Calculated properties

harmonic transition-state theory on RPBE//rev-vdW-DF2 predicts that MoO2Cl2(ads) → MoO2Cl(ads) + Cl(ads) on Mo(110) at an Al precoverage of 14.3 nm⁻² (surface cell area 1.12 nm²) (remark: may be too fast, as any rise to the separated fragments isn't counted) has a common logarithm of the reaction probability per molecule striking the surface from the gas at 300 °C of 0.0.
harmonic transition-state theory on r²SCAN+rVV10//rev-vdW-DF2 gives the reaction Ru(dmbd)(CO)3* → Ru(dmbd)(CO)2* + CO* on Ru(10-15) precovered with 5.9 NH per nm² (1.69 nm² cell, dmbd: 2,3-dimethylbutadiene) (remark: the same calculation in rev-vdW-DF2 missed its lab check on clean surfaces' barriers; the barrier may be far too high, as the path may not begin at the reactant's lowest pose; the layer rearranges into a higher form than its reference, and a lower one may exist; the search may have missed a lower arrangement of the layer; the barrier may be far too high, as the top wasn't joined to the reactant; no saddle, as the path falls straight to the products; may be too fast, as any rise to the separated fragments isn't counted) a log10 of the probability of reaction per impinging gas molecule at 300 °C, provided the layer does not block it of 0.0.